Compound & Symmetry & Method & Result \\
\hline
orthorhombic Ba₃AgAu₂ & Cmmm & DFT-r2SCAN & volume-normalized absorption cross section of a small nanosphere in water (400–700 nm) 29 μm²/μm³; volume-normalized absorption cross section of a small nanosphere in water (700–1350 nm) 16 μm²/μm³ \\
rhombohedral Sc₂VAl₃ & R-3m & DFT-r2SCAN & interband part of Im ε(ω) at a photon energy of 0.5 eV 33; interband part of Im ε(ω) at a photon energy of 0.75 eV 26; interband part of Im ε(ω) at a photon energy of 1 eV 32; interband part of Im ε(ω) at a photon energy of 1.25 eV 32; interband part of Im ε(ω) at a photon energy of 1.5 eV 27; interband part of Im ε(ω) at a photon energy of 2 eV 23 \\
rhombohedral WGa₁₂Al₆ & R-3 & DFT-r2SCAN & W 5d contribution to N(EF) in states per eV per W atom 0.60; Ga 4s contribution to N(EF) in states per eV per Ga atom 0.077; Ga 4p contribution to N(EF) in states per eV per Ga atom 0.26; Al 3p contribution to N(EF) in states per eV per Al atom 0.17 \\
hexagonal NaCeSn & P6₃/mmc & DFT-r2SCAN & Sn 5p orbital occupancy per atom 3.2; Sn 5p-band center vs. EF (occupied states) -1.51 eV \\
orthorhombic NaNi₄S₂ & Cmmm & DFT-r2SCAN & Ni 3d orbital occupancy per atom 8.8; Ni 3d-band center vs. EF (occupied states) -2.19 eV; S 3p orbital occupancy per atom 4.8; S 3p-band center vs. EF (occupied states) -5.09 eV \\
tetragonal TaCo₂B₂ & I4/mmm & DFT-r2SCAN & average net Bader charge per Ta atom 1.72 e; average net Bader charge per Co atom -0.20 e; average net Bader charge per B atom -0.66 e \\
monoclinic La₄SiPBr₂ & P2/m & r2SCAN+rVV10 & mean imaginary part of the interband dielectric function from 800 to 2500 nm 10 \\
tetragonal La₂TiPt₄Ge₃ & P-4m2 & DFT-r2SCAN & cell volume per atom 19.6 Å^3/atom \\
cubic SrYMgIn & F-43m & DFT-r2SCAN & DOS at EF 0.54 per eV per atom \\
Y3ScIn4 & P4/mmm & DFT-r2SCAN & R at λ = 450 nm 60 %; R at λ = 550 nm 58 %; R at λ = 633 nm 58 %; R at λ = 650 nm 59 % \\
YAg4In & F-43m & DFT-r2SCAN & DOS at EF 0.063 per eV per atom \\
NaPtO3 & R-3 & DFT-r2SCAN & magnitude of the spin contribution to the platinum magnetic moment in the presence of SOC 0.30 μB; magnitude of the spin contribution to the oxygen magnetic moment in the presence of SOC 0.16 μB; net μ_spin (SOC) 0.92 μB per formula unit \\
tetragonal Sr₂Mg₃InSn₄ & P-4m2 & DFT-r2SCAN & real part of the dielectric function at 633 nm 10; imaginary part of the relative permittivity at 633 nm 24 \\
cubic TiPdAuGa & F-43m & DFT-r2SCAN & R at λ = 450 nm 48 %; R at λ = 550 nm 49 %; R at λ = 633 nm 41 %; R at λ = 650 nm 41 % \\
Cu3Mo2O10 & P21/c & DFT-r2SCAN & shortest Mo–O bond length 1.72 angstrom; shortest Cu–O bond length 1.81 angstrom \\
tetragonal Cs₂CuICl₆ & I4/mmm & r2SCAN+rVV10 & Cs 5p orbital occupancy per atom 6.0; centre of gravity of the occupied Cs 5p states with respect to the top of the valence band -7.17 eV; Cu 3d orbital occupancy per atom 9.3; centre of gravity of the occupied Cu 3d states with respect to the top of the valence band -2.68 eV; I 5p orbital occupancy per atom 4.5; centre of gravity of the occupied I 5p states with respect to the top of the valence band -2.44 eV \\
VW3Mo4 & Pmmm & DFT-r2SCAN & modulus of rigidity (G) 132 GPa; tensile modulus 342 GPa; Poisson's ratio ν 0.30; theoretical density 13.3 g cm⁻³; hydrostatic bulk modulus 281 GPa; universal anisotropy 0.17 \\
tetragonal Mo₂Fe₅SiB₂ & P4/mbm & DFT-r2SCAN & B 2p orbital occupancy per atom 2.7; B 2p-band center vs. EF (occupied states) -4.59 eV \\
LaAu11Ga & C2/m & DFT-r2SCAN & volume-normalized absorption cross section of a small nanosphere in water (400–700 nm) 22 μm²/μm³; volume-normalized absorption cross section of a small nanosphere in water (700–1350 nm) 3.8 μm²/μm³ \\
CaSnGe2O6 & C2/c & DFT-HSE06 & calculated smallest direct gap 2.72 eV; calculated band gap with SOC 2.57 eV; calculated direct band gap with SOC 2.72 eV \\
monoclinic CsK₂YbCr₂O₈ & Cm & r2SCAN+U & Cs 5p orbital occupancy per atom 5.9; Cs 5p-band center vs. EF (occupied states) -8.26 eV; K 3p orbital occupancy per atom 6.0; K 3p-band center vs. EF (occupied states) -13.85 eV; Yb 5d orbital occupancy per atom 1.1; Yb 5d-band center vs. EF (occupied states) -4.77 eV \\
monoclinic FeNb₃Se₈S₂ & Pm & r2SCAN+rVV10 & Fe 3d orbital occupancy per atom 6.4; Fe 3d-band center vs. EF (occupied states) -3.01 eV; Nb 4d orbital occupancy per atom 4.0; Se 4p orbital occupancy per atom 4.2; Se 4p-band center vs. EF (occupied states) -3.62 eV; S 3p orbital occupancy per atom 4.5 \\
Sc4Ru3Si & P4/mmm & DFT-r2SCAN & E_f -0.65 eV atom⁻¹ \\
hexagonal BiSc₄N₃ & P6₃/mmc & DFT-r2SCAN & density of states at the Fermi energy including spin-orbit interaction 0.32 per eV per atom \\